amorphous indium zinc oxide with an atomic In:Zn ratio of 5:1, In atom (bonded to 6 O at 2.06 to 2.33 Å), defect-free, melt-quenched sample 6 | LAK on r2SCAN geometries (remark: such values missed their lab check, which had only other elements; a learned potential made the glass) | C_Q(¹¹⁵In): 276 MHz
CH$_{3}$OH* → CH$_{3}$* + OH* on PF$_{3}$-precovered Ru(0001) (2.9 PF$_{3}$/nm²), lateral cell area: 1.02 nm² | rev-vdW-DF2 (remark: not checked against measurements) | reaction energy at infinite separation of the adsorbed species: -0.80 eV
cubic lanthana, lead at the lanthanum position (Pb$_\text{La}$), Wyckoff 8a site, 6-fold coordinated by O, mean neighbour distance 2.45 Å | HSE (remark: spin-orbit coupling matters here, and is left out; r2SCAN misplaces the host's 4f levels; the host's gap may be too narrow; this method missed its lab check) | (−1/+1) defect level above the top of the valence band: 2.03 eV | (−1/+1) defect level below the bottom of the conduction band: 2.92 eV
a Ga dangling bond (backed by three N) with added H near the interface of SiO2 on the polar faces of Al0.25Ga0.75N, 0.6 Å into the Al0.25Ga0.75N from interface 1, the metal face, (0001), of Al0.25Ga0.75N against SiO2 | r²SCAN (remark: one site in one model; a lower structure may be missing; not checked against measurements) | H removal energy referenced to the free atom at E$_{F}$ = (E$_{c}$ + E$_{v}$)/2 of Al$_{0.25}$Ga$_{0.75}$N (positive if bound): 2.45 eV | E$_{b}$ vs. free H atom (E$_{F}$ = E$_{c}$ of Al$_{0.25}$Ga$_{0.75}$N, > 0 if bound): 3.38 eV
amorphous gallium zinc oxide with an atomic Ga:Zn ratio of 2:1, O atom (bonded to 3 Ga; 3.50 Å from the defect) at an O vacancy (charge 0; the missing O was bonded to 2 Ga and 1 Zn; nearest metals Ga at 1.4 Å, Ga at 1.6 Å, Zn at 2.4 Å, Ga at 3.1 Å and Ga at 3.3 Å) | LAK on r2SCAN geometries (remark: such values missed their lab check; a learned potential made the glass) | ¹⁷O quadrupole coupling constant (C_Q): 4.80 MHz
Ta (space group Im-3m), randomly placed Rh atoms on Ta sites, 3.0 per 100 lattice sites | r2SCAN on PBEsol geometries | approximate relative contribution of tantalum to the PDOS at E$_{F}$: 99 % | approximate relative contribution of rhodium to the PDOS at E$_{F}$: 1 %
hafnium diselenide (space group P$\bar{3}$m1, #164), mode I cleavage on (0001), 1T polytype, cleaved between atomic planes 3.10 Å apart, Se-terminated on both sides | r2SCAN+rVV10 | unrelaxed E$_{sep}$ (opening δ = 1.05 Å): 0.124 J m⁻² | unrelaxed E$_{sep}$ (opening δ = 1.4 Å): 0.164 J m⁻² | unrelaxed E$_{sep}$ (opening δ = 1.9 Å): 0.206 J m⁻² | unrelaxed E$_{sep}$ (opening δ = 2.6 Å): 0.243 J m⁻² | unrelaxed E$_{sep}$ (opening δ = 3.6 Å): 0.271 J m⁻² | energy per unit area to pull the two halves far apart without relaxation: 0.308 J m⁻²
a single F adatom on bare ZrN(100) | r2SCAN+rVV10 (remark: not checked against measurements; the program warned about an electronic state) | E$_{ad}$, free-atom reference (negative for exothermic adsorption): -6.180 eV
monoclinic ZrO2 (space group P21/c), Cr on Zr's site, charge +1, spin 1/2, about C1 symmetry, nucleus: O with 1 Cr at 1.62 Å and 2 Zr at 2.43 to 2.58 Å, 1.62 Å from the atom with the most spin | HSE | smallest-magnitude principal value of the ¹⁷O hyperfine tensor: -1.82 MHz | oxygen-17 hyperfine interaction tensor eigenvalue with the middle absolute value: 17.3 MHz | largest-magnitude principal value of the ¹⁷O hyperfine tensor: 27.6 MHz | core-polarisation term of the isotropic ¹⁷O HFCC: -25.1 MHz
amorphous In-Ga oxide (In:Ga = 2:1), In atom (bonded to 6 O at 2.13 to 2.48 Å), defect-free, quenched sample 6 | LAK on r2SCAN geometries (remark: such values missed their lab check, which had only other elements; a learned potential made the glass) | C_Q(¹¹⁵In): 243 MHz
Hf(NH$_{2}$)(HI)I$_{3}$(a) → Hf(NH$_{2}$)I$_{3}$(a) + HI(a), HfN(100), Hf/N termination | harmonic transition-state theory on RPBE//rev-vdW-DF2 (remark: freeing the products takes more than this barrier; only an estimate, as no saddle converged; a reactant or product has no intact minimum) | log10(k$_{f}$/s⁻¹) at 200 °C: 12.8 | log10(k$_{f}$/s⁻¹) at 300 °C: 12.7 | log10(k$_{f}$/s⁻¹) at 400 °C: 12.7
amorphous gallium zinc oxide with an atomic Ga:Zn ratio of 1:1, Zn atom (bonded to 4 O; 3.20 Å from the defect) at interstitial H (charge +1; as a hydroxyl; nearest metals Ga at 2.4 Å, Zn at 2.6 Å, Zn at 2.6 Å, Ga at 2.6 Å and Zn at 2.7 Å) | r²SCAN (remark: such values missed their lab check; a learned potential made the glass) | C_Q(⁶⁷Zn): 22.0 MHz | electric-field-gradient (EFG) asymmetry η: 0.40